Task: estimate the r²SCAN+rVV10 result for cubic antiperovskite Ba3BiN.
Answer: field gradient Vzz (Ba) -32.2 ×10²¹ V/m², field gradient's asymmetry (Ba) 0.00, quadrupole coupling size (Ba) 184 MHz, highest NQR line (Ba) 91.8 MHz, field gradient Vzz (Bi) 0.00 ×10²¹ V/m² and field gradient Vzz (N) 0.00 ×10²¹ V/m²

Q: What does r2SCAN meta-GGA give for Sc8InGa2 (space group Immm, No. 71)?
A: The field gradient Vzz (In) is -3.12 ×10²¹ V/m², the field gradient's asymmetry (In) is 0.45, the quadrupole coupling size (In) is 58.2 MHz, the highest NQR line (In) is 9.55 MHz, the field gradient Vzz (Ga) is -4.83 ×10²¹ V/m² and the field gradient's asymmetry (Ga) is 0.93.

Task: estimate the r2SCAN meta-GGA result for Sc2Ir5GaSi2 (space group P4/mbm).
Answer: field gradient Vzz (Sc) 2.56 ×10²¹ V/m², field gradient's asymmetry (Sc) 0.24, quadrupole coupling size (Sc) 13.6 MHz, highest NQR line (Sc) 2.90 MHz, field gradient Vzz (Ga) 0.70 ×10²¹ V/m² and field gradient's asymmetry (Ga) 0.00

Task: estimate the r2SCAN meta-GGA result for Am3TaO7 (space group Cmcm, No. 63).
Answer: field gradient Vzz (Ta) 24.9 ×10²¹ V/m², field gradient's asymmetry (Ta) 0.56, quadrupole coupling size (Ta) 1910 MHz and highest NQR line (Ta) 396 MHz

Q: What does r2SCAN meta-GGA give for NbMnAl2 (space group P4/mmm, No. 123)?
A: The field gradient Vzz (Nb) is 3.17 ×10²¹ V/m², the field gradient's asymmetry (Nb) is 0.00, the quadrupole coupling size (Nb) is 24.5 MHz, the highest NQR line (Nb) is 4.09 MHz, the field gradient Vzz (Mn) is 4.71 ×10²¹ V/m² and the field gradient's asymmetry (Mn) is 0.00.

Q: What does r²SCAN+rVV10 give for 1T-TiSeS?
A: The field gradient Vzz (Ti) is -1.81 ×10²¹ V/m², the field gradient's asymmetry (Ti) is 0.00, the quadrupole coupling size (Ti) is 10.8 MHz, the highest NQR line (Ti) is 2.31 MHz, the field gradient Vzz (Se) is -6.30 ×10²¹ V/m² and the field gradient's asymmetry (Se) is 0.00.

Q: What does r2SCAN meta-GGA give for La2Pt3SnGe4 (space group P-4m2)?
A: The field gradient Vzz (La) is 3.62 ×10²¹ V/m², the field gradient's asymmetry (La) is 0.96, the quadrupole coupling size (La) is 18.0 MHz, the highest NQR line (La) is 3.48 MHz, the field gradient Vzz (Sn) is -19.8 ×10²¹ V/m² and the field gradient's asymmetry (Sn) is 0.00.

Task: estimate the r²SCAN+rVV10 result for SrZn2Bi2 (space group P-3m1, No. 164).
Answer: field gradient Vzz (Sr) -0.06 ×10²¹ V/m², field gradient's asymmetry (Sr) 0.00, quadrupole coupling size (Sr) 0.421 MHz, highest NQR line (Sr) 0.070 MHz, field gradient Vzz (Zn) 0.45 ×10²¹ V/m² and field gradient's asymmetry (Zn) 0.00

Q: What does r²SCAN+rVV10 give for lead ferrocyanide (space group P-3, No. 147)?
A: The field gradient Vzz (N) is -4.84 ×10²¹ V/m², the field gradient's asymmetry (N) is 0.17, the quadrupole coupling size (N) is 2.39 MHz and the highest NQR line (N) is 1.90 MHz.

Task: estimate the r2SCAN meta-GGA result for CaMgAu4Sn2 (space group R-3m).
Answer: field gradient Vzz (Ca) 0.78 ×10²¹ V/m², field gradient's asymmetry (Ca) 0.00, quadrupole coupling size (Ca) 0.769 MHz, highest NQR line (Ca) 0.165 MHz, field gradient Vzz (Mg) 0.68 ×10²¹ V/m² and field gradient's asymmetry (Mg) 0.00

Task: estimate the r2SCAN meta-GGA result for Ti2Ni9Rh (space group P4/mmm, No. 123).
Answer: field gradient Vzz (Ti) -0.04 ×10²¹ V/m², field gradient's asymmetry (Ti) 0.00, quadrupole coupling size (Ti) 0.257 MHz, highest NQR line (Ti) 0.055 MHz, field gradient Vzz (Rh) -1.20 ×10²¹ V/m² and field gradient's asymmetry (Rh) 0.00

Q: What does r²SCAN+U give for beta-RbMnCl3·2H2O?
A: The field gradient Vzz (Rb) is 2.73 ×10²¹ V/m², the field gradient's asymmetry (Rb) is 0.73, the quadrupole coupling size (Rb) is 8.80 MHz, the highest NQR line (Rb) is 4.78 MHz, the field gradient Vzz (Mn) is -1.73 ×10²¹ V/m² and the field gradient's asymmetry (Mn) is 0.37.

Task: estimate the r2SCAN meta-GGA result for MgSn3 (space group Pm-3m).
Answer: field gradient Vzz (Mg) 0.00 ×10²¹ V/m², field gradient Vzz (Sn) 5.44 ×10²¹ V/m² and field gradient's asymmetry (Sn) 0.00

Task: estimate the r²SCAN+rVV10 result for CsKPtP2 (space group Cmcm).
Answer: field gradient Vzz (Cs) -6.21 ×10²¹ V/m², field gradient's asymmetry (Cs) 0.15, quadrupole coupling size (Cs) 0.515 MHz, highest NQR line (Cs) 0.110 MHz, field gradient Vzz (K) -2.26 ×10²¹ V/m² and field gradient's asymmetry (K) 0.17

Q: What does r2SCAN meta-GGA give for La3Ag2Al9 (space group Immm, No. 71)?
A: The field gradient Vzz (Ag) is 0.33 ×10²¹ V/m² and the field gradient's asymmetry (Ag) is 0.48.

Task: estimate the r2SCAN meta-GGA result for Sc2IrGe2 (space group P4/mbm, No. 127).
Answer: field gradient Vzz (Sc) 1.14 ×10²¹ V/m², field gradient's asymmetry (Sc) 0.93, quadrupole coupling size (Sc) 6.06 MHz, highest NQR line (Sc) 1.18 MHz, field gradient Vzz (Ge) 7.78 ×10²¹ V/m² and field gradient's asymmetry (Ge) 0.51